Relaxed structures from a DFT study of the reaction O-InMe2* + H2Se → O-InMe(SeH)* + CH4 (co-reactant's ligand exchange; following O-H* + InMe3 → O-InMe2* + CH4; the grafted In is bonded to one O and one OH of the surface) on α-cristobalite SiO2(101) with 4.9 single silanols per nm²

They can include metastable forms, forms that only their symmetry keeps from distorting, and reference structures, such as a clean host or a free molecule. Many lattices were held, and may come from another functional. Learned potentials proposed many of the starting structures, and made any amorphous part.

A slab (1 C, 19 H, 1 In, 64 O, 1 Se and 32 Si atoms), relaxed in r2SCAN+rVV10 with the first 40 atoms held:
118
Lattice="12.8567 0 0 -2.0524 12.6918 0 0 0 25" pbc="T T F"
H 7.08 2.814 6
H 3.353 5.987 6
H -0.375 9.16 6
H 8.755 12.333 6
H 1.73 0.184 6.474
H 10.859 3.357 6.474
H 7.132 6.53 6.474
H 3.405 9.703 6.474
O 5.86 1.102 7.332
O 2.133 4.275 7.332
O 11.262 7.448 7.332
O 7.535 10.621 7.332
Si 6.589 2.542 7.355
Si 2.862 5.715 7.355
Si -0.866 8.888 7.355
Si 8.264 12.061 7.355
Si 2.254 0.294 7.843
O 9.266 0.518 7.774
Si 11.383 3.467 7.843
O 5.539 3.691 7.774
Si 7.656 6.64 7.843
O 1.812 6.864 7.774
Si 3.929 9.813 7.843
O 10.942 10.037 7.774
O 0 2.816 7.898
O 9.129 5.989 7.898
O 5.402 9.162 7.898
O 1.675 12.335 7.898
Si 5.232 0.017 8.345
O 2.383 1.84 8.29
Si 1.505 3.19 8.345
O 11.512 5.013 8.29
Si 10.634 6.363 8.345
O 7.785 8.186 8.29
Si 6.907 9.536 8.345
O 4.058 11.358 8.29
O 7.806 2.577 8.414
O 4.078 5.75 8.414
O 0.351 8.923 8.414
O 9.48 12.096 8.414
Si 9.105 1.719 8.853
O 10.408 2.674 8.867
Si 5.376 4.893 8.861
O 6.683 5.843 8.867
Si 1.647 8.068 8.854
O 2.959 9.013 8.868
Si 10.78 11.239 8.85
O -0.773 12.194 8.865
O 5.292 0.636 9.833
O 1.539 3.833 9.822
O 10.631 6.991 9.833
O 6.971 10.151 9.831
O 10.569 10.672 10.344
O 8.909 1.139 10.351
O 5.16 4.357 10.374
O 1.406 7.532 10.36
O 0.05 2.168 11.203
O 5.536 8.432 11.219
O 1.767 11.623 11.191
Si 4.595 0.346 11.254
Si 0.86 3.571 11.256
O 9.198 5.326 11.279
Si 9.979 6.749 11.288
Si 6.305 9.858 11.261
O 3.582 1.561 11.569
O -0.14 4.788 11.6
O 8.969 7.957 11.648
O 5.254 11.058 11.553
Si 9.383 1.338 11.888
Si 5.616 4.517 11.924
Si 1.892 7.72 11.892
Si 11.072 10.885 11.869
O 10.86 0.743 12.132
O 7.098 3.919 12.129
O 3.365 7.077 12.052
O -0.324 10.246 12.074
O -1.652 12.455 12.243
O 9.457 2.895 12.293
O 5.749 0.334 12.408
Si 12.408 1.13 12.354
O 2.017 3.541 12.387
Si 8.642 4.288 12.402
O 5.692 6.066 12.394
O 11.157 6.759 12.396
Si 4.895 7.472 12.363
O 2.025 9.263 12.353
O 7.421 9.899 12.426
Si 1.204 10.672 12.401
Si 3.329 2.658 12.734
Si 5.042 12.184 12.685
O 8.343 0.499 12.818
O 4.588 3.668 12.849
Si -0.386 5.895 12.759
Si 8.787 9.094 12.8
O 10.015 10.138 12.83
O 0.875 6.908 12.858
O 5.076 8.324 13.744
O -0.224 1.838 13.809
O 1.403 11.459 13.781
O 8.8 4.948 13.877
H 3.147 0.896 14.072
O 2.996 1.856 14.115
H 5.122 10.428 14.066
O 4.779 11.344 14.101
H 0.681 1.79 14.153
H 9.699 5.09 14.203
O -0.708 5.154 14.17
H -0.443 4.23 14.256
O 8.699 8.45 14.279
H 8.134 7.681 14.399
H 4.419 8.222 14.464
H 1.752 8.535 15.051
In 2.758 11.288 15.335
H 5.469 1.181 15.634
Se 2.773 8.844 16.063
C 5.09 0.453 16.353
H 4.14 0.809 16.75
H 5.807 0.329 17.165

A slab (1 C, 19 H, 1 In, 64 O, 1 Se and 32 Si atoms), relaxed in r2SCAN+rVV10 with the first 40 atoms held:
118
Lattice="12.8567 0 0 -2.0524 12.6918 0 0 0 25" pbc="T T F"
H 7.08 2.814 6
H 3.353 5.987 6
H -0.375 9.16 6
H 8.755 12.333 6
H 1.73 0.184 6.474
H 10.859 3.357 6.474
H 7.132 6.53 6.474
H 3.405 9.703 6.474
O 5.86 1.102 7.332
O 2.133 4.275 7.332
O 11.262 7.448 7.332
O 7.535 10.621 7.332
Si 6.589 2.542 7.355
Si 2.862 5.715 7.355
Si -0.866 8.888 7.355
Si 8.264 12.061 7.355
Si 2.254 0.294 7.843
O 9.266 0.518 7.774
Si 11.383 3.467 7.843
O 5.539 3.691 7.774
Si 7.656 6.64 7.843
O 1.812 6.864 7.774
Si 3.929 9.813 7.843
O 10.942 10.037 7.774
O 0 2.816 7.898
O 9.129 5.989 7.898
O 5.402 9.162 7.898
O 1.675 12.335 7.898
Si 5.232 0.017 8.345
O 2.383 1.84 8.29
Si 1.505 3.19 8.345
O 11.512 5.013 8.29
Si 10.634 6.363 8.345
O 7.785 8.186 8.29
Si 6.907 9.536 8.345
O 4.058 11.358 8.29
O 7.806 2.577 8.414
O 4.078 5.75 8.414
O 0.351 8.923 8.414
O 9.48 12.096 8.414
Si 9.107 1.719 8.855
O 10.408 2.676 8.867
Si 5.378 4.894 8.856
O 6.682 5.848 8.866
Si 1.651 8.067 8.855
O 2.957 9.019 8.865
Si 10.778 11.236 8.854
O -0.776 12.193 8.865
O 5.225 0.644 9.841
O 1.513 3.847 9.813
O 10.652 7.006 9.824
O 6.97 10.18 9.816
O 10.555 10.652 10.342
O 8.925 1.145 10.359
O 5.189 4.341 10.365
O 1.461 7.498 10.356
O 0.07 2.171 11.236
O 9.2 5.335 11.238
O 5.462 8.509 11.181
Si 6.263 9.916 11.228
Si 4.544 0.407 11.291
Si 0.84 3.598 11.252
Si 9.976 6.759 11.262
O 1.692 11.697 11.255
O 5.237 11.131 11.514
O -0.188 4.802 11.582
O 8.945 7.959 11.593
O 3.581 1.647 11.665
Si 9.397 1.354 11.896
Si 5.651 4.556 11.905
Si 1.915 7.731 11.896
Si 11.051 10.852 11.873
O -0.349 10.212 12.086
O 10.869 0.763 12.169
O 7.123 3.95 12.163
O 3.394 7.127 12.154
O -1.68 12.421 12.239
O 9.478 2.915 12.291
O 5.769 6.124 12.29
O 2.03 9.287 12.286
O 5.737 0.388 12.408
Si 12.43 1.122 12.381
O 2.009 3.649 12.36
Si 8.674 4.311 12.389
O 11.13 6.789 12.396
Si 4.941 7.506 12.353
O 7.385 9.941 12.393
Si 1.174 10.67 12.428
Si -0.402 5.921 12.737
Si 8.719 9.084 12.74
Si 5.023 12.234 12.668
O 8.337 0.533 12.824
Si 3.316 2.795 12.787
O 0.87 6.916 12.832
O 9.981 10.086 12.827
O 4.603 3.78 12.858
O -0.163 1.8 13.837
O 8.919 5.009 13.843
O 5.208 8.274 13.78
O 1.371 11.349 13.845
H 5.096 10.454 14.044
H 6.109 8.172 14.126
O 4.758 11.369 14.071
H 0.756 1.773 14.153
O 2.884 2.187 14.219
H 9.831 4.971 14.169
O -0.754 5.193 14.153
O 8.354 8.358 14.155
H -0.344 4.337 14.329
H 8.732 7.484 14.314
H 3.529 1.733 14.802
In 2.772 11.235 15.334
H 6.138 1.187 15.424
H 2.593 8.552 15.452
C 2.99 9.275 16.166
Se 5.043 0.879 16.354
H 4.042 9.059 16.354
H 2.436 9.209 17.104

A slab (1 C, 19 H, 1 In, 64 O, 1 Se and 32 Si atoms), relaxed in r2SCAN+rVV10 with the first 40 atoms held:
118
Lattice="12.8567 0 0 -2.0524 12.6918 0 0 0 25" pbc="T T F"
H 7.08 2.814 6
H 3.353 5.987 6
H -0.375 9.16 6
H 8.755 12.333 6
H 1.73 0.184 6.474
H 10.859 3.357 6.474
H 7.132 6.53 6.474
H 3.405 9.703 6.474
O 5.86 1.102 7.332
O 2.133 4.275 7.332
O 11.262 7.448 7.332
O 7.535 10.621 7.332
Si 6.589 2.542 7.355
Si 2.862 5.715 7.355
Si -0.866 8.888 7.355
Si 8.264 12.061 7.355
Si 2.254 0.294 7.843
O 9.266 0.518 7.774
Si 11.383 3.467 7.843
O 5.539 3.691 7.774
Si 7.656 6.64 7.843
O 1.812 6.864 7.774
Si 3.929 9.813 7.843
O 10.942 10.037 7.774
O 0 2.816 7.898
O 9.129 5.989 7.898
O 5.402 9.162 7.898
O 1.675 12.335 7.898
Si 5.232 0.017 8.345
O 2.383 1.84 8.29
Si 1.505 3.19 8.345
O 11.512 5.013 8.29
Si 10.634 6.363 8.345
O 7.785 8.186 8.29
Si 6.907 9.536 8.345
O 4.058 11.358 8.29
O 7.806 2.577 8.414
O 4.078 5.75 8.414
O 0.351 8.923 8.414
O 9.48 12.096 8.414
Si 9.107 1.719 8.855
O 10.408 2.676 8.867
Si 5.378 4.894 8.855
O 6.682 5.849 8.866
Si 1.651 8.066 8.855
O 2.957 9.019 8.865
Si 10.778 11.236 8.854
O -0.776 12.192 8.865
O 5.227 0.641 9.842
O 1.515 3.843 9.815
O 10.654 7.007 9.823
O 6.966 10.181 9.817
O 10.551 10.652 10.341
O 8.926 1.148 10.36
O 5.188 4.34 10.363
O 1.462 7.494 10.355
O 0.069 2.167 11.237
O 9.202 5.332 11.233
O 5.457 8.513 11.182
Si 6.26 9.918 11.23
Si 4.544 0.407 11.292
Si 0.841 3.594 11.254
Si 9.977 6.757 11.26
O 1.688 11.699 11.258
O 5.237 11.134 11.522
O -0.187 4.799 11.582
O 8.944 7.957 11.59
O 3.583 1.651 11.659
Si 9.396 1.355 11.899
Si 5.652 4.558 11.901
Si 1.915 7.728 11.894
Si 11.048 10.849 11.872
O -0.352 10.207 12.079
O 10.867 0.763 12.171
O 7.123 3.95 12.157
O 3.395 7.126 12.157
O -1.682 12.417 12.241
O 9.478 2.917 12.295
O 5.773 6.127 12.284
O 2.03 9.286 12.28
O 5.733 0.388 12.413
Si 12.429 1.119 12.382
O 2.006 3.642 12.367
Si 8.674 4.313 12.386
O 11.13 6.786 12.395
Si 4.942 7.506 12.354
O 7.385 9.939 12.392
Si 1.17 10.666 12.424
Si -0.402 5.919 12.736
Si 8.718 9.08 12.739
Si 5.021 12.238 12.675
O 8.337 0.535 12.825
Si 3.321 2.795 12.785
O 0.87 6.915 12.831
O 9.98 10.082 12.827
O 4.602 3.787 12.854
O -0.161 1.796 13.839
O 8.917 5.02 13.837
O 5.212 8.269 13.783
O 1.363 11.337 13.847
H 6.115 8.168 14.124
H 5.113 10.469 14.059
O 4.753 11.375 14.079
H 0.757 1.763 14.155
O 2.908 2.178 14.22
H 9.827 4.976 14.168
O -0.751 5.19 14.152
O 8.353 8.349 14.152
H -0.348 4.331 14.322
H 8.718 7.467 14.298
H 3.57 1.717 14.778
In 2.761 11.19 15.334
H 2.611 8.504 15.424
C 2.977 9.225 16.156
Se 5.113 0.837 16.308
H 4.025 9.02 16.374
H 2.395 9.146 17.075
H 4.021 0.607 17.264

A slab (1 C, 19 H, 1 In, 64 O, 1 Se and 32 Si atoms), relaxed in r2SCAN+rVV10 with the first 40 atoms held:
118
Lattice="12.8567 0 0 -2.0524 12.6918 0 0 0 25" pbc="T T F"
H 7.08 2.814 6
H 3.353 5.987 6
H -0.375 9.16 6
H 8.755 12.333 6
H 1.73 0.184 6.474
H 10.859 3.357 6.474
H 7.132 6.53 6.474
H 3.405 9.703 6.474
O 5.86 1.102 7.332
O 2.133 4.275 7.332
O 11.262 7.448 7.332
O 7.535 10.621 7.332
Si 6.589 2.542 7.355
Si 2.862 5.715 7.355
Si -0.866 8.888 7.355
Si 8.264 12.061 7.355
Si 2.254 0.294 7.843
O 9.266 0.518 7.774
Si 11.383 3.467 7.843
O 5.539 3.691 7.774
Si 7.656 6.64 7.843
O 1.812 6.864 7.774
Si 3.929 9.813 7.843
O 10.942 10.037 7.774
O 0 2.816 7.898
O 9.129 5.989 7.898
O 5.402 9.162 7.898
O 1.675 12.335 7.898
Si 5.232 0.017 8.345
O 2.383 1.84 8.29
Si 1.505 3.19 8.345
O 11.512 5.013 8.29
Si 10.634 6.363 8.345
O 7.785 8.186 8.29
Si 6.907 9.536 8.345
O 4.058 11.358 8.29
O 7.806 2.577 8.414
O 4.078 5.75 8.414
O 0.351 8.923 8.414
O 9.48 12.096 8.414
Si 9.106 1.719 8.854
O 10.408 2.674 8.867
Si 5.376 4.893 8.862
O 6.683 5.843 8.867
Si 1.647 8.068 8.854
O 2.959 9.012 8.868
Si 10.78 11.239 8.85
O -0.774 12.194 8.865
O 5.293 0.635 9.833
O 1.537 3.832 9.823
O 10.635 6.993 9.831
O 6.974 10.148 9.833
O 10.567 10.671 10.343
O 8.909 1.143 10.354
O 5.163 4.36 10.377
O 1.4 7.533 10.359
O 0.045 2.169 11.206
O 5.532 8.434 11.221
O 1.761 11.624 11.188
Si 4.593 0.345 11.254
Si 0.857 3.571 11.257
O 9.196 5.324 11.266
Si 9.977 6.747 11.282
Si 6.307 9.857 11.264
O 3.583 1.564 11.566
O -0.141 4.789 11.601
O 8.964 7.955 11.637
O 5.259 11.061 11.55
Si 9.379 1.342 11.892
Si 5.612 4.524 11.929
Si 1.887 7.721 11.891
Si 11.066 10.884 11.869
O 3.358 7.077 12.047
O 10.856 0.749 12.141
O 7.095 3.931 12.142
O -0.329 10.246 12.074
O -1.658 12.454 12.242
O 9.451 2.899 12.3
O 5.745 0.33 12.409
Si 12.406 1.131 12.357
O 2.015 3.541 12.388
Si 8.642 4.296 12.4
O 5.683 6.072 12.402
O 11.15 6.758 12.394
Si 4.886 7.478 12.365
O 2.019 9.265 12.353
O 7.42 9.893 12.432
Si 1.199 10.674 12.4
Si 3.327 2.658 12.733
Si 5.041 12.182 12.685
O 8.338 0.503 12.821
Si -0.391 5.897 12.758
Si 8.786 9.083 12.798
O 10.008 10.136 12.828
O 4.585 3.67 12.85
O 0.869 6.911 12.859
O 5.053 8.338 13.741
O -0.218 1.835 13.813
O 1.397 11.464 13.778
O 8.818 4.974 13.867
H 3.142 0.892 14.065
H 0.689 1.789 14.15
O 2.993 1.852 14.112
H 5.113 10.417 14.057
O 4.779 11.337 14.098
H 9.723 5.074 14.195
O -0.721 5.158 14.169
H -0.435 4.242 14.267
O 8.702 8.42 14.268
H 8.271 7.564 14.352
H 4.399 8.229 14.464
H 1.727 8.55 15.059
In 2.759 11.296 15.329
H 5.505 1.181 15.601
Se 2.753 8.855 16.067
C 5.117 0.466 16.329
H 4.175 0.841 16.727
H 5.835 0.34 17.139

A slab (1 C, 19 H, 1 In, 64 O, 1 Se and 32 Si atoms), relaxed in r2SCAN+rVV10 with the first 40 atoms held:
118
Lattice="12.8567 0 0 -2.0524 12.6918 0 0 0 25" pbc="T T F"
H 7.08 2.814 6
H 3.353 5.987 6
H -0.375 9.16 6
H 8.755 12.333 6
H 1.73 0.184 6.474
H 10.859 3.357 6.474
H 7.132 6.53 6.474
H 3.405 9.703 6.474
O 5.86 1.102 7.332
O 2.133 4.275 7.332
O 11.262 7.448 7.332
O 7.535 10.621 7.332
Si 6.589 2.542 7.355
Si 2.862 5.715 7.355
Si -0.866 8.888 7.355
Si 8.264 12.061 7.355
Si 2.254 0.294 7.843
O 9.266 0.518 7.774
Si 11.383 3.467 7.843
O 5.539 3.691 7.774
Si 7.656 6.64 7.843
O 1.812 6.864 7.774
Si 3.929 9.813 7.843
O 10.942 10.037 7.774
O 0 2.816 7.898
O 9.129 5.989 7.898
O 5.402 9.162 7.898
O 1.675 12.335 7.898
Si 5.232 0.017 8.345
O 2.383 1.84 8.29
Si 1.505 3.19 8.345
O 11.512 5.013 8.29
Si 10.634 6.363 8.345
O 7.785 8.186 8.29
Si 6.907 9.536 8.345
O 4.058 11.358 8.29
O 7.806 2.577 8.414
O 4.078 5.75 8.414
O 0.351 8.923 8.414
O 9.48 12.096 8.414
Si 9.106 1.719 8.852
O 10.409 2.675 8.866
Si 5.379 4.894 8.854
O 6.683 5.847 8.867
Si 1.65 8.067 8.858
O 2.957 9.017 8.865
Si 10.776 11.238 8.853
O -0.776 12.194 8.867
O 5.262 0.636 9.838
O 1.519 3.826 9.825
O 10.667 7.01 9.821
O 6.936 10.178 9.821
O 8.914 1.149 10.35
O 10.538 10.673 10.346
O 5.193 4.333 10.363
O 1.452 7.501 10.36
O 9.226 5.326 11.219
O 5.478 8.505 11.226
O 1.737 11.666 11.249
Si 4.603 0.364 11.287
O 0.075 2.162 11.278
Si 0.851 3.583 11.264
Si 9.99 6.756 11.257
Si 6.26 9.926 11.258
O 3.602 1.602 11.621
O -0.166 4.785 11.605
O 8.955 7.946 11.591
O 5.241 11.135 11.581
Si 9.394 1.351 11.883
Si 5.685 4.546 11.894
Si 1.92 7.721 11.9
Si 11.054 10.835 11.874
O -0.336 10.202 12.026
O 10.862 0.72 12.116
O 7.156 3.94 12.141
O 3.395 7.099 12.127
O 9.53 2.916 12.269
O 5.769 6.105 12.297
O 2.03 9.271 12.308
O -1.686 12.398 12.297
O 5.749 0.377 12.434
Si 12.408 1.094 12.382
O 2.04 3.614 12.367
Si 8.709 4.302 12.371
O 11.144 6.78 12.393
Si 4.935 7.489 12.375
O 7.42 9.942 12.384
Si 1.179 10.654 12.416
Si 3.369 2.766 12.705
Si -0.393 5.916 12.748
Si 8.73 9.067 12.744
O 8.331 0.59 12.829
O 4.648 3.729 12.847
O 0.881 6.9 12.841
O 10.01 10.051 12.836
Si 5.05 12.229 12.767
O -0.152 1.82 13.821
O 8.94 5.003 13.826
O 5.132 8.207 13.828
O 1.32 11.325 13.837
O 3.025 2.057 14.171
H 9.853 4.982 14.154
O -0.749 5.177 14.16
H 6.041 8.232 14.162
O 8.372 8.335 14.155
H 4.762 10.54 14.191
O 4.93 11.491 14.202
H 2.067 2.1 14.342
H -0.395 4.289 14.29
H 8.703 7.438 14.284
H -0.021 1.226 14.592
In 3.532 0.014 15.302
H 5.886 1.262 15.509
C 5.341 0.653 16.23
Se -0.922 12.574 16.219
H 3.894 12.48 16.493
H 5.106 1.242 17.117
H 1.382 0.915 17.234
